DFT results

We ran PBEsol on HSE06 geometries on a nearest-neighbor N_O–Zn_Ga pair in monoclinic indium gallium zinc oxide InGaZnO4 in P2/m, monoclinic (Ga and Zn ordered in rows, charge +3, spin 1/2, on the O site with 1 Ga and 3 In at a mean 2.15 Å, about C1 symmetry, nucleus: In with 6 O at 2.12 to 2.32 Å, 3.07 Å from the atom with the most spin) (remark: the isotropic part lacks core polarization) and found that its isotropic hyperfine coupling constant a_iso for ¹¹⁵In is 71.9 MHz and its b(¹¹⁵In) (A∥ = a + 2b) is 2.86 MHz.
We ran scalar-relativistic CCSD(T) on the isolated neutral Ge–Ge diatomic system (lowest state found, head-on (180° c.m. scattering), c.m. energies) (remark: not checked against measurements) and found that its internuclear separation at closest approach for E = 1 eV is 1.735 Å, its internuclear separation at closest approach for E = 3 eV is 1.646 Å, its internuclear separation at closest approach for E = 10 eV is 1.472 Å, its internuclear separation at closest approach for E = 30 eV is 1.257 Å, its internuclear separation at closest approach for E = 100 eV is 1.004 Å and its internuclear separation at closest approach for E = 300 eV is 0.798 Å.
We ran rev-vdW-DF2 on NH2 on Ru(0001) with preadsorbed ethylbenzene (1.3 molecules/nm²) (1.59 nm² cell, PhEt: ethylbenzene) and found that its smallest bond length between N of the adsorbate and Ru of the surface is 2.11 Å and its d_N–H of the adsorbed species is 1.02 Å.
We ran rev-vdW-DF2//r2SCAN+rVV10 on the removal of one surface atom as PF3(g) on clean InP(110) surface after uptake of 4.1 F atoms/nm² (1.47 nm² surface cell) (remark: not checked against measurements; a rebuilt layer, which a real surface needn't reach; an upper bound) and found that its ΔE_removal at the most favorable site found, with any ligands drawn from the surface is 0.39 eV.
When the point defect P_Si in 4H-SiC (4H phase, silicon k position, q = +1, 1×10²⁶ defects/m³, no scattering by free electrons or holes) is calculated with PBEsol (partly with r2SCAN force constants) + T-matrix and Boltzmann transport (remark: the same calculation in r2SCAN missed its lab check on dopants that give free carriers; the defect's scattering is probably a little low), the κ_lat perpendicular to c at room temperature is 435 W m-1 K-1 and the κ_L ∥ c at room temperature is 355 W m-1 K-1.
When bis(ethylcyclopentadienyl)ruthenium adsorbed on a full inhibitor layer of ethanethiol (bound by EtSH → C2H5S* + ½ H2; 6.1 per nm²), less one molecule per cell, on bare Cu(111) (1.48 nm² cell) is calculated with transition-state theory on optB88-vdW//r2SCAN+rVV10 (remark: not checked against measurements; with estimated vibrations), the Arrhenius activation energy of molecular desorption at 250 °C is 0.89 eV, the log10[k_des,mol (s⁻¹)] at 150 °C is 7.6, the log10[k_des,mol (s⁻¹)] at 250 °C is 9.6 and the log10[k_des,mol (s⁻¹)] at 350 °C is 11.0.
We ran HSE06 ΔSCF on r2SCAN+rVV10 geometries on a surface C atom (bonded to 3 H, and to N of the adsorbate; 1.9 Å above the adsorbate-free surface's top heavy atom) beside reacted N2O (turned into CH3N2O (with CH3 from the slab, on Si)) on SiO2(101) (α-cristobalite, 4.9 Si–CH3 nm⁻²) (surface concentration Γ = 0.61 nm⁻²) (remark: its lab check passed, but had no case like this; other products may be lower) and found that its binding energy E_b of the carbon 1s level with respect to the vacuum level of the surface without adsorbates (calibrated to one measured line) is 291.28 eV.
When initially bare monoclinic ZrO2(-111), after adsorbing 10.5 HCl per nm² (1.33 nm² cell) is calculated with r2SCAN+rVV10 (remark: a rebuilt layer, which a real surface needn't reach), the q_O from Bader analysis before modification, averaged over surface O that will bond to 1 added H is -1.36 e, the post-modification mean Bader charge of surface O bound to 1 added H is -1.34 e, the average backbond length to Zr before the modification for surface O bound to 1 of the added H (intact backbonds only) is 2.212 Å and the mean bond distance from surface O carrying 1 added H to its back-bonded Zr neighbors, intact bonds, after modification is 2.273 Å.